Computed values

At the HSE06 on r²SCAN geometries level, an extra Ni atom in amorphous La2Hf2O7 (charge +1, mean over cells) (remark: not checked against measurements; a learned potential made the glass) shows a migration barrier over 10 Å from the lowest-energy site of 1.29 eV.
According to DD-PBE0 on r²SCAN geometries, an extra Ag atom in amorphous La2Si2O7 (charge 0, mean over cells) (remark: not checked against measurements; a learned potential made the glass) has a migration barrier over 10 Å from the lowest-energy site of 1.92 eV.
At the r²SCAN+rVV10 on r²SCAN geometries level, an added Ge atom in a-La2O3 (charge state +2, averaged over cells) (remark: not checked against measurements; a learned potential made the glass; a saddle is unconfirmed; a lower path may be missing; the glass settles at the lowest site, which raises the barrier) shows a migration barrier over 10 Å from the lowest-energy site of 6.08 eV.
At the r²SCAN+rVV10 on r²SCAN geometries level, interstitial Ag in a-SiCN:H with 39 at.% H (charge state +1, averaged over cells) (remark: not checked against measurements; the glass is a bond-switching model) shows a migration barrier over 10 Å from the lowest-energy site of 1.18 eV.
At the r²SCAN+rVV10 on r²SCAN geometries level, an extra La atom in amorphous Y2Si2O7 (charge +3, mean over cells) (remark: not checked against measurements; a learned potential made the glass; a lower path may be missing) shows a migration barrier over 10 Å from the lowest-energy site of 4.12 eV.
At the DD-PBE0 on r²SCAN geometries level, one additional Ag atom in an amorphous borosilicate network with four B atoms per 15 Si atoms (charge state +1, averaged over cells) (remark: not checked against measurements; the glass is a bond-switching model) shows a migration barrier over 10 Å from the lowest-energy site of 0.42 eV.
At the HSE06 on r²SCAN geometries level, interstitial Mo in a-SiCN:H with 21 at.% H (charge state +1, averaged over cells) (remark: not checked against measurements; the glass is a bond-switching model; an electronic state is unsure; the guest binds to a flaw of the glass in some cells; charge or spin leaves the guest in some cells) shows a migration barrier over 10 Å from the lowest-energy site of 4.42 eV.
At the DD-PBE0 on r²SCAN geometries level, an added Ni atom in a-Al2SiO5 (charge state 0, averaged over cells) (remark: not checked against measurements; a learned potential made the glass; an electronic state is unsure) shows a migration barrier over 10 Å from the lowest-energy site of 1.75 eV.
At the HSE06 on r²SCAN geometries level, an extra Rh atom in amorphous SiOₓ with x = 1.75 (charge state +1, averaged over cells) (remark: not checked against measurements; the glass is a bond-switching model; an electronic state is unsure) shows a migration barrier over 10 Å from the lowest-energy site of 2.85 eV.
At the r²SCAN level, an added Co atom in a-ZrO2 (charge state +1, averaged over cells) (remark: not checked against measurements; a learned potential made the glass) shows a migration barrier over 10 Å from the lowest-energy site of 2.11 eV.
At the r²SCAN+rVV10 on r²SCAN geometries level, an extra In atom in amorphous In2O3 (charge +3, mean over cells) (remark: not checked against measurements; a learned potential made the glass; may be too low, as a lower state was found) shows a migration barrier over 10 Å from the lowest-energy site of 1.98 eV.
According to HSE06 on r²SCAN geometries, an added Ir atom in a-LaAlO3 (charge state 0, averaged over cells) (remark: not checked against measurements; a learned potential made the glass) has a migration barrier over 10 Å from the lowest-energy site of 1.85 eV.